Computed values

| Formula | Space group | System | Theory | Formation enthalpy [eV] |
|---|---|---|---|---|
| CuAu-ordered InGaP2 | P-4m2 | neutral P vacancy, 32-atom cell, from the pure elements | MACE-MPA-0 (machine-learned potential) | 2.04 |